DFT results

Task: estimate the DFT (r2SCAN) result for an O atom (neighbours Ga at 1.97 Å (which has 4 O), Ga at 1.99 Å (4 O), Ga at 2.02 Å (4 O), Zn at 2.20 Å (5 O); 2.43 Å from the defect) at an O vacancy (charge +2; the missing O was bonded to 1 Ga and 2 Zn; nearest metals Zn at 1.9 Å, Ga at 2.1 Å, Zn at 2.6 Å, Zn at 2.8 Å and Zn at 3.3 Å) in a-InGaZnO4 (remark: such values missed their lab check; a learned potential made the glass; the sign means little, as η is near 1).
Answer: quadrupole coupling C_Q of ¹⁷O -3.13 MHz and field-gradient asymmetry η 0.97